Formula  Symmetry  Theory  Result
yttrium silicide (YSi₃)  I4/mmm, tetragonal  DFT-r2SCAN  Drude plasma frequency 4.2 eV; vF,rms 0.59 ×10⁶ m/s; total DOS at the Fermi level (both spins) 0.35 per eV per atom; λ 0.61; transport electron-phonon coupling constant 0.62; median phonon energy weighted by α_tr²F(ω)/ω 20 meV
Pt₃Sn₄ intermetallic  R-3m, rhombohedral  DFT-r2SCAN  Drude plasma frequency 6.1 eV; vF,rms 0.99 ×10⁶ m/s; total DOS at the Fermi level (both spins) 0.31 per eV per atom; λ 0.44; transport electron-phonon coupling constant 0.42; median phonon energy weighted by α_tr²F(ω)/ω 8.0 meV
holmium cobalt silicide (HoCo₂Si₂)  I4/mmm, tetragonal  DFT-r2SCAN  ħω_p,a 3.5 eV; ωp (E ∥ c) 5.1 eV
BaRhIn₂ intermetallic  Cmcm, orthorhombic  DFT-r2SCAN  Drude plasma frequency 3.9 eV; vF,rms 0.59 ×10⁶ m/s; total DOS at the Fermi level (both spins) 0.44 per eV per atom; λ 0.38; transport electron-phonon coupling constant 0.38; median phonon energy weighted by α_tr²F(ω)/ω 10 meV